Formula  Space group  Case  Theory  Remark  Result
full-Heusler HfNi2Sn  Fm-3m  W substituting for Hf, 1 in 8  DFT (LDA)  -  density of states within about 0.4 eV of the Fermi level 0.490 states/eV per atom
Cd<sub>7</sub>ZnS<sub>8</sub>  Amm2, #38  substitutional indium on the cadmium site (site 2 of 5), 1/14 substitution  r2SCAN+SOC  doubtful: it includes the strain energy of another functional's geometry  substitution energy 0.99 eV
La2Pd3RuGe4  P-4m2  neutral Ge vacancy (site 1 of 3), 30-atom cell, from the pure elements  optB88-vdW  doubtful: it includes the strain energy of another functional's geometry  formation energy 0.80 eV
2H-indium monoarsenide  -  substitutional lead on the indium site, 1/24 substitution  DFT (LDA)  doubtful  net spin moment of the cell 0.006 μB; largest spin moment on one atom 0.000 μB
Fe2Ge  -  (110) film, about 11 Å thick, with Mn for the outermost Fe  HISS  -  calculated band gap 0.00 eV
Cr2TaNbC4  R-3m  Zr substituting for Nb, 1 in 4  DFT (r2SCAN)  -  density of states within about 0.4 eV of the Fermi level 0.357 states/eV per atom; spin polarisation near the Fermi level 30.58 %; largest spin moment on one atom 2.303 μB
(11-20) Cu<sub>6</sub>InSn surface  P-6m2, #187  13.6 Å thick layer  BEEF-vdW  -  density of states within about 0.2 eV of the Fermi level 0.344 states/eV per atom
ZrWMo<sub>2</sub>S<sub>8</sub>  P3m1, #156  neutral vacancy on the molybdenum sublattice (site 1 of 2), periodic cell with 36 atoms  GFN1-xTB (tight binding)  doubtful: it relaxed to a cell whose proportions differ from the given one's by over 8%  density of states within about 0.4 eV of the Fermi level 0.282 states/eV per atom
(010) Si<sub>5</sub>CGe<sub>4</sub> surface  Cm, #8  3.7 Å thick layer  hybrid DFT (HSE06)  doubtful: it includes the strain energy of another functional's geometry  surface energy 0.97 J/m²
Sc<sub>5</sub>Te<sub>3</sub>  P-31m, #162  substitutional lutetium on the scandium site (5-fold site), 1/30 substitution  PET-OMat-S (machine-learned potential)  -  substitution energy 0.04 eV
TiVGe  P4/nmm, #129  substitutional silicon on the germanium site, 1/8 substitution  r2SCAN+SOC  -  density of states within about 0.4 eV of the Fermi level 0.565 states/eV per atom
Zr5TiZn6  Cmmm  (010) surface, 6.9 Å film  DFT (PBEsol)  doubtful  density of states within about 0.2 eV of the Fermi level 0.990 states/eV per atom
(100) MgZn<sub>2</sub>S<sub>2</sub>Se surface  Imm2, #44  11.7 Å thick layer  r2SCAN+D3(BJ)-ATM  -  electron affinity 3.28 eV
(001) Fr<sub>4</sub>RbBr<sub>5</sub> surface  Immm, #71  12.8 Å thick layer  hybrid DFT (HSE06)  -  electron affinity 1.64 eV
HfCrRuAl  F-43m, #216  -  HISS  -  largest spin moment on one atom 3.592 μB
Fe<sub>2</sub>CoPt<sub>5</sub>Ni<sub>4</sub>  P1, #1  -  hybrid DFT (HSE06)  -  calculated band gap 0.00 eV